Calculated properties

[r2SCAN] tetragonal Rh₅In₄Ga [P4/mmm]: DOS at the Fermi level = 0.29 per eV per atom
[r2SCAN] monoclinic La₃Co₃Bi [P2₁/m]: volume = 25.6 Å3/atom
[r2SCAN] orthorhombic ScZr₂Sn [Cmcm]: electronic density of states N(E_F) with SO coupling = 0.43 per eV per atom
[r2SCAN] tetragonal Ti₂Ga₂Al [P4/m]: occupation n_3p per Al atom = 2.1, Al 3p-band center vs. E_F (occupied states) = -3.71 eV
[r2SCAN] SrAlF6 [Fm-3m]: R at λ = 450 nm = 5 %, R at λ = 550 nm = 1 %, R at λ = 633 nm = 0.0 %, R at λ = 650 nm = 0.0 %
[r2SCAN] orthorhombic TaIr₂Zn [Pmmm]: absolute value of eQV_zz/h at the zinc nucleus = 5.73 MHz, maximum zinc nuclear quadrupole resonance (NQR) frequency = 1.71 MHz
[r2SCAN+rVV10] tetragonal BiScSe [P4/nmm]: occupation n_6s per Bi atom = 1.8, Bi 6s-band center vs. E_F (occupied states) = -11.16 eV, occupation n_6p per Bi atom = 3.2, Bi 6p-band center vs. E_F (occupied states) = -2.96 eV, occupation n_3d per Sc atom = 1.9, Sc 3d-band center vs. E_F (occupied states) = -3.07 eV
[r2SCAN] tetragonal TaCuZn₂ [P4/mmm] (remark: metallic, and in good metals electrons carry most of the heat): carrier thermal conductivity at 300 K according to the Wiedemann–Franz law = 80 W m-1 K-1, B/G = 2.14, longitudinal speed of sound = 4.74 km s⁻¹, sound velocity v_T (shear mode) = 2.54 km s⁻¹, average sound velocity = 2.84 km s⁻¹, Debye temperature T_D = 350 K, minimal lattice thermal conductivity (k_min) = 0.94 W m-1 K-1
[r2SCAN shifted to the HSE06 gap] monoclinic KRhF₄ [C2/c]: zero-frequency electronic refractive index = 1.72, optical permittivity ε_opt = 2.95, RI at 589 nm = 1.77, zero-frequency electronic birefringence Δn(0) = 0.074, birefringence value (Δn) at λ = 589 nm = 0.121, Abbe number = 15
[r2SCAN+rVV10] orthorhombic C₁₀H₁₂AgF₄N₂NbO₃ [Cmme]: average Bader volume of F = 16.4 Å^3
[r2SCAN+U] NiMnIO6 [C2/c]: minimum iodine–oxygen bond distance d_min = 1.85 angstrom, minimum nickel–oxygen bond distance d_min = 2.00 angstrom, minimum manganese–oxygen bond distance d_min = 2.02 angstrom
[r2SCAN + SOC] rhombohedral Rb₄K₃LiBr₈ [R3̄m]: valence-band spin splitting = 0.00 meV, valence-band spin-splitting strength α_v = 0.00 eV Å, conduction-band spin splitting Δ_c = 0.00 meV, coefficient α of the linear-in-k spin splitting in the conduction band = 0.00 eV Å
[r2SCAN] tetragonal Mn₆Sn₂CN [P4/mmm]: Mn 3d projected DOS at the Fermi level (states/eV per Mn atom) = 0.37, Sn 5s projected DOS at the Fermi level (states/eV per Sn atom) = 0.022, Sn 5p projected DOS at the Fermi level (states/eV per Sn atom) = 0.28, C 2p projected DOS at the Fermi level (states/eV per C atom) = 0.12, N 2p projected DOS at the Fermi level (states/eV per N atom) = 0.096
[r2SCAN] RaBiAtO6 [P312]: occupation n_2p per O atom = 5.0, band center ε_2p − E_VBM of occupied O states = -2.39 eV
[r2SCAN+U] orthorhombic cobalt(II) arsenate hydroxide [Pnnm]: c-axis hole mass m_h,c = 1.4 m0, b-axis hole effective mass = 3.1 m0
[r2SCAN] trigonal Hg₃RuF₆ [P3̄1m]: average Bader volume of Hg = 22.8 Å^3, average Bader volume of Ru = 9.4 Å^3, average Bader volume of F = 14.4 Å^3
[HSE06] triclinic C₇H₇BrN₂S [P1̄]: calculated minimum vertical gap between the valence and conduction bands = 4.39 eV, calculated SOC-corrected band gap = 4.32 eV
[HSE06] orthorhombic Ni₃Cr₂O₈ [C222₁]: calculated VBM–CBM gap = 1.69 eV
[r2SCAN] monoclinic PbPuV₂O₈ [C2/m]: hole effective mass at 2° from the normal to the ab plane = 1.6 m0, m_h* (2° from a) = 11 m0, b-axis hole effective mass = 35 m0
[HSE06] orthorhombic CuMgSnS₄ [Imma]: max. abs. magnetic moment per Cu atom (within atomic spheres) = 0.46 Bohr magnetons
[r2SCAN+U] monoclinic Ba₂CeCo₂O₆ [C2/m]: calculated minimum vertical gap between the valence and conduction bands = 1.71 eV
[r2SCAN] monoclinic NbPd₆Pt₂ [C2/m]: unscreened Drude plasma frequency ħω_p = 4.21 eV, smallest principal value of unscreened ħω_p = 3.71 eV, energy of the lowest-lying plasmon = 22.16 eV, negative of the ratio of the real to the imaginary part of the permittivity at 633 nm = 0.23, opaque-surface solar absorptance α_sol = 32 %, light transmittance τ_v of a 10 nm layer = 13 %
[r2SCAN] tetragonal YRhPO [P4/nmm]: occupation n_2p per O atom = 4.9, O 2p-band center vs. E_F (occupied states) = -4.76 eV
[HSE06] hexagonal gadolinium(III) hydroxide [P6₃/m]: calculated minimum vertical gap between the valence and conduction bands = 5.45 eV